DFT results

crystal  case  method  remark  result
(C2H5)C5H5(a) → (C2H5)C5H4(a) + H(a) on molybdenum (110)  EtCpH: 1-ethylcyclopentadiene  rev-vdW-DF2  this method missed its lab check  activation barrier from the adsorbed reactant 0.25 eV; energy of the transition state relative to the gas-phase reactant -2.35 eV
CH₃C(CH)C(CH₂)(CH₃)O(ads) → CH₃C(C)C(CH₂)(CH₃)O(ads) + H(ads) on the Ru(0001) surface  -  r2SCAN+rVV10//rev-vdW-DF2  the same calculation in rev-vdW-DF2 missed its lab check  activation barrier from the adsorbed reactant 0.09 eV
CH₃CH(CH₃)NCCHNC(CH₃)CH₃(a) → CH₃CH(CH₃)NCCHN(a) + CH₃CCH₃(a), CoSi(100), Co/Si termination  -  RPBE//rev-vdW-DF2  -  activation barrier from the adsorbed reactant 0.84 eV; energy of the transition state relative to the gas-phase reactant -0.34 eV
the reaction SiHCl3* → SiHCl2* + Cl* on Si-terminated PtSi(011) (axes b < a < c)  -  RPBE//rev-vdW-DF2  the saddle is mainly another motion than the bond's breaking; the reactant is unbound in this method, so this means little  activation barrier from the adsorbed reactant 0.69 eV
transfer of the CH₃NC(CH₃)NCH₂ ligand from adsorbed Co(CH₃NC(CH₃)NCH₂) to the Co(0001) surface, giving Co* and CH₃NC(CH₃)NCH₂*  -  optB88-vdW//rev-vdW-DF2  the same calculation in rev-vdW-DF2 missed its lab check  activation barrier from the adsorbed reactant 0.51 eV
the reaction PH* → H* + P* on Ru/Si-terminated CsCl-type RuSi(110)  -  rev-vdW-DF2  this method missed its lab check  activation barrier from the adsorbed reactant 0.01 eV
Cl transfer from adsorbed SiCl₃ to the Ni/Si-terminated NiSi(010) surface (unit cell with b < a < c) to give SiCl₂* and Cl*  -  rev-vdW-DF2  this method missed its lab check  activation barrier from the adsorbed reactant 0.10 eV
reaction cyclo[CH2CH2CH2CH2CH2]* → cyclo[CH2CH2CH2CH2CH]* + H* on Al-terminated γ-TiAl(110)  -  optB88-vdW//rev-vdW-DF2  the same calculation in rev-vdW-DF2 missed its lab check  activation barrier from the adsorbed reactant 1.48 eV; energy of the transition state relative to the gas-phase reactant 1.04 eV
the reaction SiCl2CH3* → CH3* + SiCl2* on Si-terminated tetragonal MoSi2(112)  -  RPBE//rev-vdW-DF2  only an estimate, as no saddle converged  activation barrier from the adsorbed reactant 1.32 eV
decomposition of surface-bound CH₂CN(CH₂)CH₂ to surface-bound CH₂CNCH₂ and CH₂ on silicon-terminated NiSi₂(111)  -  optB88-vdW//rev-vdW-DF2  the same calculation in rev-vdW-DF2 missed its lab check  activation barrier from the adsorbed reactant 1.61 eV
the reaction CH3C(CH)N* → CH2C(CH)N* + H* on Si-terminated CoSi2(111)  -  optB88-vdW//rev-vdW-DF2  the same calculation in rev-vdW-DF2 missed its lab check  activation barrier from the adsorbed reactant 1.23 eV
reaction W((CH3)3CN)2* → W((CH3)3CN)* + (CH3)3CN* on Si-terminated tetragonal WSi2(112)  -  rev-vdW-DF2  this method missed its lab check; a much lower path may exist  activation barrier from the adsorbed reactant 1.70 eV
the reaction CHOH* → CH* + OH* on Rh(111)  -  RPBE//rev-vdW-DF2  -  activation barrier from the adsorbed reactant 0.66 eV
elementary step SiBr₂N(CH₃)₂(ad) → N(CH₃)₂(ad) + SiBr₂(ad) on TiSi(210) terminated by Si atoms (axis order b < c < a)  -  RPBE//rev-vdW-DF2  -  activation barrier from the adsorbed reactant 0.78 eV
surface reaction SiH₃I* → SiH₃* + I* on the Si-terminated IrSi(011) surface (axes b < a < c)  -  RPBE//rev-vdW-DF2  the saddle has no imaginary mode on a rigid slab; it probably has a faster way to split; the saddle is mainly another motion than the bond's breaking; the reactant is unbound in this method, so this means little  activation barrier from the adsorbed reactant 0.06 eV
the reaction W(CH3)2* → W(CH3)* + CH3* on W(110)  -  r2SCAN+rVV10//rev-vdW-DF2  the same calculation in rev-vdW-DF2 missed its lab check  activation barrier from the adsorbed reactant 0.78 eV
Cl loss from cyclic CH(SiCl)CHCHCHCH* to cyclic CH(Si)CHCHCHCH* and adsorbed Cl on Si-terminated NbSi₂(101̄2)  -  r2SCAN+rVV10//rev-vdW-DF2  the same calculation in rev-vdW-DF2 missed its lab check; the barrier may be too low, as DFT didn't follow the whole path  activation barrier from the adsorbed reactant 0.32 eV
CH₂N(ads) → HCN(ads) + H(ads) on the Cu(111) surface  -  r2SCAN+rVV10//rev-vdW-DF2  the same calculation in rev-vdW-DF2 missed its lab check  activation barrier from the adsorbed reactant 1.21 eV
decomposition of surface-bound SiCl₃N(CH₃)₂ to surface-bound N(CH₃)₂ and SiCl₃ on silicon-terminated Mo₅Si₃(110)  -  optB88-vdW//rev-vdW-DF2  the same calculation in rev-vdW-DF2 missed its lab check; only an estimate, as no saddle converged; further bonds break past the saddle  activation barrier from the adsorbed reactant 0.65 eV; energy of the transition state relative to the gas-phase reactant -0.08 eV
Al–Cl scission in adsorbed Al(N(CH₃)₂)3Cl yielding surface-bound Al(N(CH₃)₂)3 and Cl fragments on Al/Ni-terminated NiAl(110)  -  optB88-vdW//rev-vdW-DF2  the same calculation in rev-vdW-DF2 missed its lab check  activation barrier from the adsorbed reactant 0.68 eV
the reaction CHCO* → CH* + CO* on Ir(211)  -  optB88-vdW//rev-vdW-DF2  the same calculation in rev-vdW-DF2 missed its lab check  activation barrier from the adsorbed reactant 0.44 eV
the reaction Mo(NH)(OH)* → Mo(OH)N* + H* on Mo/N-terminated β-Mo2N(001)  -  RPBE//rev-vdW-DF2  -  activation barrier from the adsorbed reactant 1.23 eV
the reaction Si2Cl6* → 2 SiCl3* on Si-terminated C54-TiSi2(111)  -  r2SCAN+rVV10//rev-vdW-DF2  the same calculation in rev-vdW-DF2 missed its lab check; only an estimate, as no saddle converged  activation barrier from the adsorbed reactant 1.19 eV; energy of the transition state relative to the gas-phase reactant 0.70 eV
reaction Ta((CH3)3CN)(NH3)* → Ta((CH3)3CN)(NH2)* + H* on N-terminated ε-TaN(10-11)  -  RPBE//rev-vdW-DF2  -  activation barrier from the adsorbed reactant 0.56 eV
elementary step HCN* → CH* + N* on the Si-terminated (011) surface of MnP-type RhSi (axes b < a < c)  -  RPBE//rev-vdW-DF2  -  activation barrier from the adsorbed reactant 2.44 eV; energy of the transition state relative to the gas-phase reactant 1.97 eV
the reaction Al(CH3CH(CH2)CH3)Br2* → Al(CH3CH(CH2)CH3)Br* + Br* on Al-terminated Al3Ti(110)  -  optB88-vdW//rev-vdW-DF2  the same calculation in rev-vdW-DF2 missed its lab check; the top lies below the separated reactants or products  activation barrier from the adsorbed reactant 0.10 eV; energy of the transition state relative to the gas-phase reactant -1.93 eV
the reaction SiF2I* → SiF2* + I* on Si-terminated TaSi2(10-12)  -  RPBE//rev-vdW-DF2  -  activation barrier from the adsorbed reactant 0.15 eV
loss of one O atom from adsorbed OSiO to the Al/Sc-terminated Al₃Sc(111) surface, leaving SiO* and O*  -  rev-vdW-DF2  this method missed its lab check  activation barrier from the adsorbed reactant 0.22 eV
*Al(N(CH₃)₂)2(Me-amd) → *Al(N(CH₃)₂)2 + *Me-amd over RhAl(110) (Al/Rh-terminated)  Me-amd: N,N'-dimethylacetamidinate  RPBE//rev-vdW-DF2  the barrier may be far too high, as the path may not begin at the reactant's lowest pose  activation barrier from the adsorbed reactant 0.47 eV; energy of the transition state relative to the gas-phase reactant 0.33 eV
the reaction CH* → C* + H* on Al-terminated θ-CuAl2(001)  -  optB88-vdW//rev-vdW-DF2  the same calculation in rev-vdW-DF2 missed its lab check  activation barrier from the adsorbed reactant 2.19 eV
SiC* → C* + Si* on the Al-terminated (110) surface of Al₃Ta  -  RPBE//rev-vdW-DF2  -  activation barrier from the adsorbed reactant 1.29 eV